Simulation summary

compound	symmetry	system	theory	remark	specific surface energy [J m-2]
WGeSi	Cmcm	(001) surface, 11.6 Å film	r²SCAN	doubtful: it includes the strain energy of another functional's geometry	2.09